Task: estimate the RPBE//r²SCAN+rVV10 result for the reaction Ru(tmm)(CO)3 → C7H5O3Ru* + H* (by C-H scission; Ru(tmm)(CO)3 = tricarbonyl(trimethylenemethane)ruthenium) on bare Cu(111) (0.88 nm² cell) (remark: r2SCAN+rVV10 missed its lab check on barriers; a lower, reacted state exists).
Answer: activation barrier (from the adsorbed state) 0.90 eV

Task: estimate the ωB97M-V//r²SCAN+rVV10 result for the reaction O-H* + Hf(MeCp)2Me(OMe) → O-Hf(MeCp)2(OMe)* + CH4 (Hf(MeCp)2Me(OMe) = methoxo(methyl)bis(methylcyclopentadienyl)hafnium) on dried amorphous SiO2, with strained, exposed Si and 1.4 free OH per nm² (1.45 nm² cell) (remark: r2SCAN+rVV10 missed its lab check on barriers; one patch of a glass that a learned potential made; the slab has a lower form).
Answer: activation barrier (from the adsorbed state) 1.97 eV and transition-state energy (relative to the separated reactants) -0.43 eV

Q: What does rev-vdW-DF2//r²SCAN+rVV10 give for the reaction [C7H17NO2Si]H* + Hf(NMe2)4 → [C7H17NO2Si]Hf(NMe2)3* + HNMe2 (Hf(NMe2)4 = tetrakis(dimethylamido)hafnium) at a full inhibitor layer of (3-aminopropyl)triethoxysilane (bound by APTES → SiC7H18NO2* + C2H5O*; 1.3 per nm²) on bare W(110) (1.48 nm² cell) (remark: not checked against measurements; its electronic state is in doubt; the reference layer relaxed to a lower form)?
A: The activation barrier (from the adsorbed state) is 0.89 eV.

Task: estimate the optB88-vdW//r²SCAN+rVV10 result for the reaction Ge-H* + Si3H8 → Ge-SiH(SiH3)2* + H2 on (2×1)-reconstructed Si0.5Ge0.5(100) with each dimer atom capped by one H (lateral cell area: 1.22 nm²) (remark: r2SCAN+rVV10 missed its lab check on barriers; one random arrangement of the alloy).
Answer: activation barrier (from the adsorbed state) 1.70 eV and transition-state energy (relative to the separated reactants) 1.10 eV

Q: What does r²SCAN+rVV10 give for the reaction [C4H9S]* + ZrCp(NMe2)3 → NMe2* + [C4H9S]Zr(C5H5)(NMe2)2 (ZrCp(NMe2)3 = (cyclopentadienyl)tris(dimethylamido)zirconium) at a full inhibitor layer of butanethiol (bound by BuSH → C4H9S* + ½ H2; 5.6 per nm²), less one molecule per cell, on bare TiN(100) (1.78 nm² cell) (remark: not checked against measurements; from a constrained structure, not a true saddle; its electronic state is in doubt; the reference layer relaxed to a lower form)?
A: The activation barrier (from the adsorbed state) is 4.48 eV.

Task: estimate the ωB97M-V//r²SCAN+rVV10 result for the reaction MoH(C5H5)2* + H2 → MoH2(C5H5)* + CpH on a-HfO2 (6.7 OH/nm²) bearing O-MoH(C5H5)2* formed by O-H* + Cp2MoH2 → O-MoH(C5H5)2* + H2 (lateral cell area: 1.19 nm²) (remark: not checked against measurements; a lower path may exist; one patch of a glass that a learned potential made; the reference surface relaxed to a lower form).
Answer: activation barrier (from the adsorbed state) 2.21 eV and transition-state energy (relative to the separated reactants) 2.08 eV

Task: estimate the r²SCAN+rVV10 result for the reaction Ru(acac)(CO)2* + H2 → RuH(CO)2* + Hacac on amorphous Si3N4 with 4.3 NH2 and 4.3 NH per nm², carrying the product of N-H* + Ru(acac)2(CO)2 → N-Ru(acac)(CO)2* + Hacac (2.33 nm² cell) (remark: not checked against measurements; its edge-sharing tetrahedra may be unusually reactive; one patch of a glass that a learned potential made; the precursor's own reaction is doubtful; the slab has a lower form).
Answer: activation barrier (from the adsorbed state) 0.99 eV, transition-state energy (relative to the separated reactants) 0.52 eV, reaction energy (from the separated reactants to the adsorbed products) -0.04 eV, reaction energy (from the separated reactants to the separated products) 0.26 eV and desorption energy of the gaseous product 0.30 eV

Q: What does RPBE//r²SCAN+rVV10 give for the reaction MoOCl4 → MoCl4* + O* on Ru(0001), with a full layer of H in fcc hollows (1.01 nm² cell) (remark: r2SCAN+rVV10 missed its lab check on barriers; crowded by its periodic images; the adsorbed molecule is an ion)?
A: The activation barrier (from the adsorbed state) is 2.29 eV.

Q: What does r²SCAN+rVV10 give for the reaction Cl* + Hf(NEtMe)4 → NEtMe* + HfCl(NEtMe)3 (Hf(NEtMe)4 = tetrakis(ethylmethylamido)hafnium) on silicon (100) surface, 2×1 dimer reconstruction, with one chlorine atom on each dimer atom (lateral cell area: 1.18 nm²) (remark: this method missed its lab check on barriers; a lower path may exist; an electron probably moves on adsorption; crowded by its periodic images)?
A: The activation barrier (from the adsorbed state) is 1.35 eV.

Q: What does r²SCAN+rVV10 give for the reaction Hf(NEtMe)4 → Hf(NEtMe)3* + NEtMe* (Hf(NEtMe)4 = tetrakis(ethylmethylamido)hafnium) on amorphous Al2O3 surface with 7.2 F atoms per nm² (lateral cell area: 2.22 nm²) (remark: this method missed its lab check on barriers; includes a rearrangement of the surface; one patch of a glass that a learned potential made; the slab has a lower form)?
A: The activation barrier (from the adsorbed state) is 0.90 eV.